Simulation summary

- OH-terminated amorphous SiO2 (4.1 OH nm⁻²), tricarbonyl(cycloheptatriene)molybdenum adsorbed on a full inhibitor layer of (dimethylamino)trimethylsilane (bound by SiMe3(NMe2) + H* → SiC3H9* + C2H7N; 2.8 per nm²), 1.45 nm² cell: transition-state theory on r2SCAN+rVV10 (remark: not checked against measurements; one patch of a glass that a learned potential made; the slab has a lower form; with estimated vibrations) log10 of the rate coefficient for molecular desorption in s⁻¹ at 150 °C 11.9
- bare (110) face of tungsten, tetrakis(dimethylamido)hafnium adsorbed on a full inhibitor layer of butylphosphonic acid (bound by BuPO3H2 → PC4H10O3* + ½ H2; 5.4 per nm²), 1.48 nm² cell: transition-state theory on r2SCAN+rVV10 (remark: not checked against measurements; with estimated vibrations) log10 of the rate coefficient for molecular desorption in s⁻¹ at 150 °C 12.2
- bare (110) face of molybdenum, Mo(CO)6 adsorbed on a full inhibitor layer of butanethiol (bound by BuSH → C4H9S* + ½ H2; 5.9 per nm²), 1.54 nm² cell: transition-state theory on optB88-vdW//r2SCAN+rVV10 (remark: not checked against measurements; with estimated vibrations) log10 of the rate coefficient for molecular desorption in s⁻¹ at 150 °C 11.9, log10 of the rate coefficient for molecular desorption in s⁻¹ at 250 °C 12.8
- TiN (100), bare, W(CO)6 adsorbed on a full inhibitor layer of butanethiol (bound by BuSH → C4H9S* + ½ H2; 5.6 per nm²), 1.78 nm² cell: transition-state theory on optB88-vdW//r2SCAN+rVV10 (remark: not checked against measurements; its electronic state is in doubt; the reference layer relaxed to a lower form; with estimated vibrations) log10 of the rate coefficient for molecular desorption in s⁻¹ at 150 °C 12.8
- bare (111) face of copper, bis(ethylcyclopentadienyl)ruthenium adsorbed on a full inhibitor layer of pyridine (bound by pyridine → C5H4N* + ½ H2; 4.7 per nm²), 1.48 nm² cell: transition-state theory on optB88-vdW//r2SCAN+rVV10 (remark: not checked against measurements; with estimated vibrations) log10 of the rate coefficient for molecular desorption in s⁻¹ at 150 °C 10.6, log10 of the rate coefficient for molecular desorption in s⁻¹ at 250 °C 12.1, log10 of the rate coefficient for molecular desorption in s⁻¹ at 350 °C 13.0
- 2×1-reconstructed Ge(100) with both atoms of each dimer terminated by one H apiece, (dimethylamino)trimethylsilane adsorbed, 1.28 nm² cell: transition-state theory on rev-vdW-DF2//r2SCAN+rVV10 (remark: not checked against measurements) log10 of the rate coefficient for molecular desorption in s⁻¹ at 150 °C 12.8
- bare (0001) face of ruthenium, tricarbonyl(trimethylenemethane)ruthenium adsorbed on a full inhibitor layer of 1,3-dimethylimidazol-2-ylidene (bound by IMe → C5H7N2* + ½ H2; 3.8 per nm²), 1.57 nm² cell: transition-state theory on optB88-vdW//r2SCAN+rVV10 (remark: not checked against measurements; with estimated vibrations) log10 of the rate coefficient for molecular desorption in s⁻¹ at 150 °C 11.2, log10 of the rate coefficient for molecular desorption in s⁻¹ at 250 °C 12.5
- amorphous Si3N4 with 4.3 NH2 and 4.3 NH per nm², MoCl5 adsorbed on a full inhibitor layer of trichloro(propyl)silane (bound by Si(nPr)Cl3 + H* → SiC3H7Cl2* + HCl; 2.6 per nm²), less one molecule per cell,, 1.16 nm² cell: transition-state theory on r2SCAN+rVV10 (remark: not checked against measurements; one patch of a glass that a learned potential made; the slab has a lower form; with estimated vibrations) log10 of the rate coefficient for molecular desorption in s⁻¹ at 250 °C 12.2
- bare (0001) face of cobalt, tetrakis(dimethylamido)hafnium adsorbed on a full inhibitor layer of ethanol (bound by EtOH → C2H5O* + ½ H2; 5.4 per nm²), 1.47 nm² cell: transition-state theory on r2SCAN+rVV10 (remark: not checked against measurements; with estimated vibrations) log10 of the rate coefficient for molecular desorption in s⁻¹ at 150 °C 12.4
- a-HfO2 surface covered with fluorine at 6.7 atoms/nm², inhibitor layer of aniline (bound by aniline → aniline*), 1.19 nm² cell, 0.8 molecules per nm²: transition-state theory on ωB97M-V//r2SCAN+rVV10 (remark: r2SCAN+rVV10 missed its lab check on layers' densities and losses; one patch of a glass that a learned potential made; the slab has a lower form) log10 of the rate coefficient for molecular desorption in s⁻¹ at 150 °C 0.5, log10 of the rate coefficient for molecular desorption in s⁻¹ at 250 °C 3.8, log10 of the rate coefficient for molecular desorption in s⁻¹ at 350 °C 6.0, log10 of the rate coefficient for molecular desorption in s⁻¹ at 450 °C 7.6
- 2×1-reconstructed Si(100) with both atoms of each dimer terminated by one H apiece, MoO2Cl2 adsorbed on a full inhibitor layer of butylphosphonic acid (bound by BuPO3H2 + H* → PC4H10O3* + H2; 5.1 per nm²), 1.18 nm² cell: transition-state theory on optB88-vdW//r2SCAN+rVV10 (remark: not checked against measurements; with estimated vibrations) log10 of the rate coefficient for molecular desorption in s⁻¹ at 250 °C 12.4
- OH-terminated a-WO3 (4.1 OH/nm²) as a model for tungsten native oxide, (dimethylamino)trimethylsilane adsorbed, 1.46 nm² cell: transition-state theory on rev-vdW-DF2//r2SCAN+rVV10 (remark: not checked against measurements; one patch of a glass that a learned potential made) log10 of the rate coefficient for molecular desorption in s⁻¹ at 150 °C 12.9
- OH-covered Cu2O(100) (5.6 bridging OH per nm²), a model for native Cu oxide, tetrakis(dimethylamido)hafnium adsorbed on a full inhibitor layer of 3-hexyne (bound by hexyne + H* → C6H11*; 2.8 per nm²), less one molecule per cell,, 1.43 nm² cell: transition-state theory on rev-vdW-DF2//r2SCAN+rVV10 (remark: not checked against measurements; with estimated vibrations) log10 of the rate coefficient for molecular desorption in s⁻¹ at 150 °C 11.9
- OH-terminated amorphous Al2O3 (7.2 OH nm⁻²), trimethylgallium adsorbed on a full inhibitor layer of aniline (bound by aniline + OH* → C6H6N* + H2O; 4.5 per nm²), 1.11 nm² cell: transition-state theory on optB88-vdW//r2SCAN+rVV10 (remark: not checked against measurements; one patch of a glass that a learned potential made; the slab has a lower form; with estimated vibrations) log10 of the rate coefficient for molecular desorption in s⁻¹ at 150 °C 11.3, log10 of the rate coefficient for molecular desorption in s⁻¹ at 250 °C 12.2, log10 of the rate coefficient for molecular desorption in s⁻¹ at 350 °C 12.8
- OH-terminated amorphous Ta2O5 (4.7 OH nm⁻²), tetrakis(dimethylamido)hafnium adsorbed on a full inhibitor layer of butylphosphonic acid (bound by BuPO3H2 + OH* → PC4H10O3* + H2O; 4.7 per nm²), 1.27 nm² cell: transition-state theory on ωB97M-V//r2SCAN+rVV10 (remark: not checked against measurements; one patch of a glass that a learned potential made; the slab has a lower form; with estimated vibrations) log10 of the rate coefficient for molecular desorption in s⁻¹ at 150 °C 10.5, log10 of the rate coefficient for molecular desorption in s⁻¹ at 250 °C 12.2